Calculated properties

Nb3V2N5 (niobium vanadium nitride) (space group Amm2, no. 38), (010) face, t_film = 14.3 Å by PBE (remark: doubtful: it includes the strain energy of another functional's geometry) → surface energy 3.0 J m-2
SrCu2As2 (strontium copper arsenide) (space group I4/mmm, no. 139), (100) face, t_film = 6.2 Å by PBEsol → surface energy 0.9 J m-2
V2MnCo (space group P4/mmm), (110) surface, 4.0 Å film by vdW-DF-cx → surface energy 3.0 J m-2
FeB-type hafnium monosilicide, (100) face, t_film = 3.4 Å by PET-OMat-S (machine-learned potential) → surface energy 2.3 J m-2
antifluorite potassium hexachloroplatinate, (111) face, t_film = 17.3 Å by PBEsol (remark: doubtful: it includes the strain energy of another functional's geometry) → surface energy 0.1 J m-2
nickel (space group Fm-3m, no. 225), (001) face, t_film = 8.7 Å by PBEsol → surface energy 2.7 J m-2 [measured: Ni (Fm-3m): mean surface energy 2.28 J/m² (crystal-vapor)]
ZrVWC2 (space group R3m), (11-20) surface, 4.6 Å film by r2SCAN (remark: doubtful: it includes the strain energy of another functional's geometry) → surface energy 2.9 J m-2
Li-La-Bi compound LiLaBi2 (space group P4/nmm, no. 129), (100) face, t_film = 4.5 Å by r2SCAN (remark: doubtful: it includes the strain energy of another functional's geometry) → surface energy 0.6 J m-2
Ti2GeSi3 (space group C2), (100) surface, 4.2 Å film by SevenNet-0 (machine-learned potential) → surface energy 1.1 J m-2
Ca2SnO4 (space group Pbam), (010) surface, 9.7 Å film by PET-MAD-S 1.6 (machine-learned potential) → surface energy 1.5 J m-2
epsilon-tantalum nitride (space group P-62m, no. 189), (10-10) face, t_film = 7.4 Å by r2SCAN+SOC → surface energy 2.9 J m-2
MgZn2S3 (magnesium zinc sulfide) (space group Cc, no. 9), (010) face, t_film = 5.7 Å by LDA → surface energy 0.7 J m-2
zincblende gallium antimonide, (110) face, t_film = 17.3 Å by r2SCAN (remark: doubtful: it includes the strain energy of another functional's geometry) → surface energy 0.6 J m-2
MnP-type platinum silicide, (001) face, t_film = 9.0 Å by SevenNet-l3i5 (machine-learned potential) → surface energy 1.3 J m-2
zinc-blende AlAs (space group F-43m), (110) surface, 18.2 Å film by LDA (remark: doubtful: it includes the strain energy of another functional's geometry) → surface energy 0.9 J m-2
palladium diselenide (space group Pa-3, no. 205), (110) face, t_film = 6.7 Å by MACE-MPA-0 (machine-learned potential) → surface energy 0.5 J m-2
L12 HfRh3, (111) face, t_film = 4.5 Å by PBE → surface energy 2.1 J m-2
α-Ti (space group P63/mmc), (0001) surface, 16.2 Å film by PBE → surface energy 1.9 J m-2 [measured: Ti (P63/mmc): mean surface energy 1.7 J/m²]
Pd3P (space group Pnma), (010) surface, 7.4 Å film by PBE (remark: doubtful: it includes the strain energy of another functional's geometry) → surface energy 1.2 J m-2
Cs2BrI (space group P4/mmm), (110) surface, 6.2 Å film by MACE-MPA-0 (machine-learned potential) → surface energy 0.1 J m-2
ScInO3 (scandium indium oxide) (space group C2/m, no. 12), (100) face, t_film = 5.8 Å by LDA (remark: doubtful: it includes the strain energy of another functional's geometry) → surface energy 1.1 J m-2
ordered Hf0.5Zr0.5O2 (space group Pc, no. 7), (010) face, t_film = 15.9 Å by RPBE (remark: doubtful: it includes the strain energy of another functional's geometry) → surface energy 0.9 J m-2
ordered Ta0.5Nb0.5N (space group Imm2, no. 44), (100) face, t_film = 5.9 Å by WC (remark: doubtful: it includes the strain energy of another functional's geometry) → surface energy 3.4 J m-2
gold (space group Fm-3m, no. 225), (111) face, t_film = 21.2 Å by r2SCAN+D3(BJ) (remark: doubtful: it includes the strain energy of another functional's geometry) → surface energy 1.3 J m-2 [measured: Au (fcc, Fm-3m): mean surface energy 1.4 J/m²]